DFT results

## oxygen vacancy (V_O) close to the interface between amorphous Y2O3 and amorphous SiO2, interface 1, depth 3.7 Å into a-Y2O3, 3 yttrium neighbors
HISS results
remark: one site in one model; a lower structure may be missing; the same calculation in HSE06 missed its lab check
Fermi level above the amorphous Y2O3 VBM at which charge states +2 and +1 have equal formation energy: 4.21 eV